Computed values

Within AM05, Lu2O2HF (R3m) (remark: doubtful: it includes the strain energy of another functional's geometry) is found to have a ΔH_mix relative to LuOH (R-3m) and LuOF (R-3m) of 14.92 meV atom⁻¹.